Computed values

Formula, Symmetry, Case, Theory, Remark, Result
TiRe2S4Se2, P3m1, -, PBEsol+DMFT, -, long-time d-shell moment in the paramagnet (maximum over sites) 0.055 Bohr magnetons; highest instantaneous on-site magnetic moment of the d electrons 1.496 Bohr magnetons; effective mass enhancement 1.025
Cu4P2O9, Pnma, -, DFT (r2SCAN), -, lowest q = 0 optical phonon frequency ν_opt (minus sign if imaginary) 44.95 cm-1
C16H8N2, P-1, at a pressure of 0.5 GPa, r2SCANh, -, calculated Eg (direct) 2.166 eV
Bi2MgO6, C2/m, -, DFT (r2SCAN), -, crystallographic density Dx 8.261 g/cm³; average nearest-neighbor distance 2.075 Å; a 12.34 Å; lattice parameter b 3.514 Å; lattice parameter c 5.484 Å; interaxial angle β in the conventional cell 114.4 degrees
C4Br4S3, P-1, at 1 GPa, DFT (LDA), -, hole conductivity effective mass (directional harmonic mean) 2.805 m_0
Rh3PtCo4, R3m, -, BEEF-vdW, -, net magnetic moment μ 1.05 Bohr magnetons per atom
ordered Hg0.25Zn0.75S, P3m1, -, DFT (r2SCAN), -, average volume per atom 21.0 A^3/atom
CsScMnI6, P312, -, PET-OMat-S (machine-learned potential), without LO-TO splitting, ω_max(Γ) 213 cm-1